Simulation summary

formula & method & remark & result \\
\hline
SnO2(110) on top of Ba2ZnAs2(010) & r2SCAN+rVV10 & - & work of separation 1.41 J/m2; d_min (film–substrate) 2.76 angstrom; interface dipole potential 2.90 eV \\
VN(100) on top of Na4OI2(001) & r2SCAN+rVV10 & this method failed a lab check: work of separation & work of separation 0.356 J/m2 \\
Ag(111) on top of TmNiSb(110) & r2SCAN+rVV10 & this method failed a lab check: work of separation & work of separation 1.85 J/m2 \\
Ti3Se4(11-20) on top of Cu(100), fit 3 & r2SCAN+rVV10 & - & work of separation 1.27 J/m2; d_min (film–substrate) 2.32 angstrom; work function of Ti3Se4 minus that of Cu -0.154 eV \\
Lu2Ti2O7(110) on top of cubic HfO2(110) & r2SCAN+rVV10 & - & work of separation 2.12 J/m2; d_min (film–substrate) 1.88 angstrom; interface dipole potential -0.250 eV \\
LaSF(001) on top of PbS(100) & r2SCAN+rVV10 & - & work of separation 1.07 J/m2; d_min (film–substrate) 2.71 angstrom; interface dipole potential 0.868 eV \\
ZnGeP2(110) on top of Ga2AsP(100) [zincblende (110)] & r2SCAN+rVV10 & - & work of separation 1.99 J/m2; d_min (film–substrate) 2.34 angstrom; interface dipole potential 0.152 eV \\
Pm-3m RuAl(100) on Pnma BaCl2(100) & r2SCAN+rVV10 & this method failed a lab check: work of separation & work of separation 0.975 J/m2 \\
Zr(10-10) on top of Ti2AlN(10-10) & r2SCAN+rVV10 & - & work of separation 2.79 J/m2; d_min (film–substrate) 2.25 angstrom; work function of Zr minus that of Ti2AlN -0.269 eV \\
I41/amd YPO4(110) on P63mc ZnO(11-20) & r2SCAN+rVV10 & - & work of separation 0.731 J/m2; d_min (film–substrate) 1.98 angstrom; interface dipole potential 0.391 eV \\
YPO4(100) on top of CaMg2N2(0001) & r2SCAN+rVV10 & - & work of separation 1.06 J/m2; d_min (film–substrate) 1.99 angstrom; interface dipole potential 1.63 eV \\
α-W(110) on top of cubic CuI(100) & r2SCAN+rVV10 & this method failed a lab check: work of separation & work of separation 1.84 J/m2 \\
In(101) on top of NdZn(111) & r2SCAN+rVV10 & - & work of separation 2.17 J/m2; d_min (film–substrate) 3.00 angstrom; work function of In minus that of NdZn 1.44 eV \\
Ba2PCl(10-14) on top of Ge(100) & r2SCAN+rVV10 & - & work of separation 1.21 J/m2; d_min (film–substrate) 2.34 angstrom; interface dipole potential -1.77 eV \\
P63mc CdS(10-10) on P4/nmm LaSF(001) & r2SCAN+rVV10 & - & work of separation 0.549 J/m2; d_min (film–substrate) 2.67 angstrom; interface dipole potential 0.415 eV \\
Ir(100) on top of RuS2(100) & r2SCAN+rVV10 & this method failed a lab check: work of separation & work of separation 3.23 J/m2 \\
Al5C3N(0001) on top of Cu2O(111) & r2SCAN+rVV10 & - & work of separation 1.53 J/m2; d_min (film–substrate) 1.86 angstrom; interface dipole potential -0.656 eV \\
Pnma SrH2(011) on Pnma LaAsTe(101) & r2SCAN+rVV10 & - & work of separation 0.933 J/m2; d_min (film–substrate) 2.38 angstrom; interface dipole potential -0.464 eV \\
cubic NbN(100) on top of V6Si5(110) & r2SCAN+rVV10 & - & work of separation 2.56 J/m2; d_min (film–substrate) 1.96 angstrom; work function of NbN minus that of V6Si5 -1.70 eV \\
P-4m2 AlInP2(100) [zincblende (110)] on Pm-3m SrTiO3(110) & r2SCAN+rVV10 & - & work of separation 1.70 J/m2; d_min (film–substrate) 1.82 angstrom; interface dipole potential 1.83 eV \\
TiO2(101) [I41/amd] on top of LiAlGe(110) & r2SCAN+rVV10 & - & work of separation 0.906 J/m2; d_min (film–substrate) 1.82 angstrom; interface dipole potential 1.18 eV \\
C2/m NbTe2(10-1) on I-42d AgAlTe2(110) & r2SCAN+rVV10 & this method failed a lab check: work of separation & work of separation 0.176 J/m2 \\
ZrC(100) on top of BaGeO3(001) & r2SCAN+rVV10 & this method failed a lab check: work of separation & work of separation 0.784 J/m2 \\
Ca-terminated CaZrO3(010) covered by Bi(0001) & r2SCAN+rVV10 & this method failed a lab check: a work of adhesion's change between two substrates & work of separation 0.430 J/m2; metal–substrate work of adhesion Wa (not exceeding 2σ_metal) 0.426 J/m2; θc 68.2 deg \\
Si-terminated La2SiO5(010) covered by Tl(0001) & r2SCAN+rVV10 & this method failed a lab check: a work of adhesion's change between two substrates & work of separation 0.470 J/m2; metal–substrate work of adhesion Wa (not exceeding 2σ_metal) 0.469 J/m2; θc 90.0 deg \\
MnSb(10-10) on top of Ca2AsI(10-14) & r2SCAN+rVV10 & this method failed a lab check: work of separation & work of separation 0.529 J/m2 \\
WSe2(0001) on top of YTaO4(001) & r2SCAN+rVV10 & - & work of separation 0.330 J/m2; d_min (film–substrate) 3.07 angstrom; interface dipole potential -0.150 eV \\
Li2PdO2(011) on top of AlN(10-10) & r2SCAN+rVV10 & - & work of separation 2.25 J/m2; d_min (film–substrate) 1.87 angstrom; interface dipole potential -3.02 eV \\
P63mc CuI(10-10) on Pnma SrCaSi(001) & r2SCAN+rVV10 & - & work of separation 1.14 J/m2; d_min (film–substrate) 2.20 angstrom; interface dipole potential 1.34 eV \\
P-6m2 LiPd(0001) on P6/mmm BaAg5(0001) & r2SCAN+rVV10 & - & work of separation 2.39 J/m2; d_min (film–substrate) 2.62 angstrom; work function of LiPd minus that of BaAg5 2.23 eV \\
Sn(100) on top of NdZn(110) & r2SCAN+rVV10 & - & work of separation 1.90 J/m2; d_min (film–substrate) 2.87 angstrom; work function of Sn minus that of NdZn 0.732 eV \\
P2/c YTaO4(010) on Fd-3m Ge(111) & r2SCAN+rVV10 & - & work of separation 0.697 J/m2; d_min (film–substrate) 2.05 angstrom; interface dipole potential -0.837 eV \\